Computed values

| Crystal | Case | Method | Remark | E_seg vs. substitutional solute in bulk Ru (E_seg < 0: segregation favored) [eV] |
|---|---|---|---|---|
| interfacial Mn in the Ru(0001)/N-TiN(111) coincidence interface (N-terminated TiN) | solute on an Ru site 0.8 Å from the interface, one per 1.01 nm², 16:13 cell match, 13.9° rotation, TiN strain 0.3% and 0.3% | r2SCAN | not checked against measurements; an idealized interface, with no sites tried inside the TiN | -1.06 |